clean p(2×2)-reconstructed Si0.5Ge0.5(100) surface with asymmetric dimers, C atom (bonded to O, and to Si of the surface) of intact adsorbed CO, surface coverage 0.82 nm⁻² / r²SCAN on r²SCAN+rVV10 geometries (remark: one random arrangement of the alloy; less sure, as electrons probably drifted into a level that the hole pulls down) / Bader charge of C (with the core hole, counting its charge) 0.03 e / adsorbate's gain of Bader electrons with the core hole (which overstates the charge transfer) 0.97
clean NiSi(010) (Pnma setting, b the shortest axis), C atom (bonded to 3 H and O; one of 4 alike) of intact adsorbed Ti(OMe)4, surface coverage 0.89 nm⁻² / r²SCAN on r²SCAN+rVV10 geometries (remark: the thin slab distorts; the surface is metastable, as it has a lower form; partly dissociated, with a bond stretched by over 18%) / Bader charge of C (ground state) 0.44 e / Bader charge of C (with the core hole, counting its charge) -0.63 e / adsorbate's gain of Bader electrons with the core hole (which overstates the charge transfer) 0.53 / range of the initial-state C 1s shifts over the like atoms (highest less lowest) 0.34 eV
a-SiO2 with F coverage of 4.1 nm⁻², C atom (bonded to 3 H and N; one of 6 alike) of intact adsorbed HfCp(NMe2)3, surface coverage 0.69 nm⁻² / r²SCAN on r²SCAN+rVV10 geometries (remark: one small patch, and a learned potential made the glass; the surface is metastable, as it has a lower form) / Bader charge of C (ground state) 0.45 e / Bader charge of C (with the core hole, counting its charge) -0.74 e / adsorbate's gain of Bader electrons with the core hole (which overstates the charge transfer) 0.06 / range of the initial-state C 1s shifts over the like atoms (highest less lowest) 0.69 eV
Ir(111), with a quarter layer of O in fcc hollows (2×2), C atom (bonded to H, 2 C and Ir; one of 7 alike) of intact adsorbed (1,5-cyclooctadiene)(ethylcyclopentadienyl)iridium, coverage 0.98 per nm² / r²SCAN on r²SCAN+rVV10 geometries (remark: the hole is probably overscreened in this small cell; a charge-transfer final state, so the main line may lie higher) / Bader charge of C (with the core hole, counting its charge) -1.14 e / adsorbate's gain of Bader electrons with the core hole (which overstates the charge transfer) 0.55
pristine β-Si3N4(0001), C atom (bonded to 3 H and Si; one of 2 alike) of intact adsorbed SiMe2(NMe2)2, surface coverage 0.67 nm⁻² / r²SCAN on r²SCAN+rVV10 geometries (remark: the surface is metastable, as it has a lower form; at best metastable, as a reacted form is lower) / Bader charge of C (ground state) -0.70 e / Bader charge of C (with the core hole, counting its charge) -1.38 e / adsorbate's gain of Bader electrons with the core hole (which overstates the charge transfer) 0.16 / range of the initial-state C 1s shifts over the like atoms (highest less lowest) 0.09 eV
pristine Al(111), C atom (in C5H5Co; bonded to H, 2 C and Co; one of 5 alike) of the adsorbed product of the step Co(C5H5)(CO)* → Co(C5H5)* + CO* (earlier: CoCp(CO)2 dissociates at its bond to CO), surface coverage 0.91 nm⁻² / r²SCAN on r²SCAN+rVV10 geometries (remark: the product may have lower forms) / Bader charge of C (ground state) -0.13 e / Bader charge of C (with the core hole, counting its charge) -1.25 e / adsorbate's gain of Bader electrons with the core hole (which overstates the charge transfer) 0.74 / range of the initial-state C 1s shifts over the like atoms (highest less lowest) 0.15 eV
clean GaN(10-10), C atom (bonded to O and 2 C) of intact adsorbed hexafluoroacetylacetone (enol), surface coverage 1.01 nm⁻² / r²SCAN on r²SCAN+rVV10 geometries (remark: at best metastable, as a reacted form is lower; less sure, as electrons probably drifted into a level that the hole pulls down) / Bader charge of C (with the core hole, counting its charge) -0.28 e / adsorbate's gain of Bader electrons with the core hole (which overstates the charge transfer) 0.43
bare wurtzite ZnO(10-10), C atom (in C2H5S; bonded to 2 H, C and S) of reacted EtSH (split into C2H5S (on Zn) and H (on O)), coverage 0.75 per nm² / r²SCAN on r²SCAN+rVV10 geometries (remark: other products may be lower) / Bader charge of C (ground state) -0.07 e / Bader charge of C (with the core hole, counting its charge) -1.07 e / adsorbate's gain of Bader electrons with the core hole (which overstates the charge transfer) 0.23